First-principles data

- F-43m 3C-SiC with 0.926% As occupancy of the C site (4.5×10²⁰ cm⁻³), periodic neutral impurities, r2SCAN lattice of the undoped host, spin-orbit coupling neglected: r²SCAN (remark: not checked against measurements) EF − EC (undoped host with the same number of electrons in jellium) 0.305 eV
- SiGe (F-43m) with Bi on 0.926% of the Si sites (2.2×10²⁰ cm⁻³), ordered alloy, periodic array of neutral dopants, at the undoped r2SCAN lattice, no spin-orbit coupling: r²SCAN (remark: not checked against measurements) EF − EC (undoped host with the same number of electrons in jellium) 0.105 eV
- Si3Ge (P-4m2) with P on 0.694% of the Si sites (2.5×10²⁰ cm⁻³), ordered alloy, periodic array of neutral dopants, site beside 4 Si, at the undoped r2SCAN lattice, site symmetry -42m, no spin-orbit coupling: LAK on r2SCAN geometries (remark: not checked against measurements; another form is close in energy, and other methods may prefer it; the sampled k-points may miss some valleys) Fermi level position with respect to the conduction band edge (EF − Ec) 0.225 eV
- ZnO (P63mc) with H on 2.78% of the O sites (1.2×10²¹ cm⁻³), periodic array of neutral dopants, at the undoped r2SCAN lattice, site symmetry 3m, no spin-orbit coupling: TASK on r2SCAN geometries (remark: not checked against measurements; another form is close in energy, and other methods may prefer it) EF − EC (undoped host with the same number of electrons in jellium) 1.150 eV
- 4H-SiC (P63mc) with Sb on 2.78% of the Si sites (1.3×10²¹ cm⁻³), periodic array of neutral dopants, site beside 4 C (quasi-cubic), at the undoped r2SCAN lattice, site symmetry 3m, no spin-orbit coupling: LAK on r2SCAN geometries (remark: not checked against measurements; another form is close in energy, and other methods may prefer it) EF − EC (undoped host with the same number of electrons in jellium) 0.372 eV
- InGaZnO4 in the R3m structure with 25% Sn occupancy of the Ga positions (dopant density 3.1×10²¹ cm⁻³), crystal with separate Ga and Zn layers, neutral dopants in a periodic supercell, undoped r2SCAN lattice parameters, without SOC: TASK on r2SCAN geometries (remark: not checked against measurements) penetration of the Fermi level into the rigid conduction band of the undoped host filled with as many electrons 1.899 eV, DOS(EF) of the pristine host under equivalent rigid-band electron doping 3.3e+21 per eV per cm³
- InGaZnO4 (R3m) with [Ta_In] = 7.7×10²⁰ cm⁻³ (6.25% of all In sites), crystal with separate Ga and Zn layers, neutral dopants in a periodic supercell, undoped r2SCAN lattice parameters, without SOC: TASK on r2SCAN geometries (remark: not checked against measurements) penetration of the Fermi level into the rigid conduction band of the undoped host filled with as many electrons 1.326 eV, DOS(EF) of the pristine host under equivalent rigid-band electron doping 2.2e+21 per eV per cm³
- Ge (Fd-3m) with P on 1.56% of the Ge sites (6.8×10²⁰ cm⁻³), periodic array of neutral dopants, at the undoped r2SCAN lattice, no spin-orbit coupling, conduction band edge taken at L: TASK on r2SCAN geometries (remark: not checked against measurements) penetration of the Fermi level into the rigid conduction band of the undoped host filled with as many electrons 0.418 eV, DOS(EF) of the pristine host under equivalent rigid-band electron doping 3e+21 per eV per cm³
- β-Ga2O3:Zr (C2/m) with [Zr] = 3.2×10²¹ cm⁻³ (8.33% of the Ga sites), neutral dopant in a periodic supercell, site coordinated by 6 O, undoped r2SCAN lattice parameters, without SOC: r²SCAN (remark: not checked against measurements; the Fermi level is uncertain) Fermi level position with respect to the conduction band edge (EF − Ec) 1.681 eV
- P6₃mc phase of ZnO with 1.39% of its zinc atoms replaced by aluminum (5.9×10²⁰ cm⁻³), periodic neutral impurities, r2SCAN lattice of the undoped host, spin-orbit coupling neglected: TASK on r2SCAN geometries (remark: not checked against measurements) Fermi level position with respect to the conduction band edge (EF − Ec) 0.786 eV
- Zr-doped ZnO (P63mc, 6.25% of Zn sites substituted, 2.6×10²¹ cm⁻³), periodic neutral impurities, r2SCAN lattice of the undoped host, spin-orbit coupling neglected: r²SCAN (remark: not checked against measurements) penetration of the Fermi level into the rigid conduction band of the undoped host filled with as many electrons 2.400 eV, DOS(EF) of the pristine host under equivalent rigid-band electron doping 5.1e+21 per eV per cm³
- β-Ga2O3 (C2/m) with H on 2.78% of the O sites (1.6×10²¹ cm⁻³), periodic array of neutral dopants, site beside 3 Ga (1 of them tetrahedral), at the undoped r2SCAN lattice, site symmetry m, no spin-orbit coupling: HSE06 on r2SCAN geometries (remark: not checked against measurements; another form is close in energy, and other methods may prefer it) EF − EC (undoped host with the same number of electrons in jellium) 1.434 eV
- ZnO (P63mc) with Br on 2.78% of the O sites (1.2×10²¹ cm⁻³), periodic array of neutral dopants, at the undoped r2SCAN lattice, no spin-orbit coupling: TASK on r2SCAN geometries (remark: not checked against measurements) Fermi level position with respect to the conduction band edge (EF − Ec) 1.136 eV
- InGaZnO4 (R3m) with [Hf_Ga] = 4.9×10²⁰ cm⁻³ (4% of all Ga sites), crystal with separate Ga and Zn layers, neutral dopants in a periodic supercell, undoped r2SCAN lattice parameters, without SOC: r²SCAN (remark: not checked against measurements) EF − EC (undoped host with the same number of electrons in jellium) 0.789 eV
- ZnO (P63mc) with Ga on 2.78% of the Zn sites (1.2×10²¹ cm⁻³), periodic array of neutral dopants, at the undoped r2SCAN lattice, no spin-orbit coupling: TASK on r2SCAN geometries (remark: not checked against measurements) Fermi level position with respect to the conduction band edge (EF − Ec) 1.143 eV
- Fd-3m silicon host with bismuth impurities at 3.12% occupancy of the Si site (1.5×10²¹ cm⁻³), periodic neutral impurities, r2SCAN lattice of the undoped host, spin-orbit coupling neglected: LAK on r2SCAN geometries (remark: not checked against measurements) Fermi level position with respect to the conduction band edge (EF − Ec) 0.385 eV